{"formula": "Re", "sg": "P63/mmc", "case": "free-standing 0.45 nm thick (0001) film, thickness of 2 atomic planes", "xc": "PBEsol + non-self-consistent spin-orbit coupling on rescaled r2SCAN geometries", "DOS at E_F [states/(eV atom)]": 1.19}
{"formula": "Ni2Al3", "sg": "P-3m1", "case": "randomly placed interstitial O atoms, 12.0 per 100 lattice sites, begun near sites of Ni, with those atoms pushed between the sites instead", "xc": "LDA on PBEsol geometries", "remark": "not fully relaxed", "DOS at E_F [states/(eV atom)]": 0.32}